AB-type Ru-on-Ru(10-15) thermal ALD (A = Ru(acac)3, B = NH3), doses: 10 Pa for 2 s then 100 Pa for 10 s, with 5 s purges, acac: acetylacetonate
functional: a mean-field microkinetic model on r2SCAN+rVV10//rev-vdW-DF2 (worse than guessing on published processes)
remark: this model missed its lab check; every site acts as a step edge in the model; the precursor already loosens a ligand as it lands; the model has no sink for the precursor's carbon, so any that stays limits growth; no growth of Ru, with solid C favoured; that may be false, as this functional puts deposition too far uphill
net Ru atom uptake per ALD cycle at 100 °C: 0.00 atoms/nm²
net Ru atom uptake per ALD cycle at 200 °C: 0.00 atoms/nm²
net Ru atom uptake per ALD cycle at 300 °C: 0.00 atoms/nm²
net Ru atom uptake per ALD cycle at 400 °C: 0.0053 atoms/nm²